Computed values

Within r2SCAN, substitutional Cd on the Al site at the Al-core 30° Shockley partial in AlSb (No. 216) (Burgers vector 1/6⟨112⟩, line along ⟨110⟩, glide plane (111), core structure: glide set, with its core atoms paired along the line, one defect per 17.5 Å of line) is found to have a distance from Cd to its nearest atom (in the bulk, charge -1) of 2.77 Å and a Löwdin charge of Cd (in the bulk, charge -1) of 1.20 e.